First-principles data

compound, symmetry, system, theory, defect formation energy [eV]
ScZnRhO4, Imma, "neutral Zn vacancy, 28-atom cell, μi = μi(pure element)", PET-OMat-S+D3(BJ) (machine-learned potential), 3.76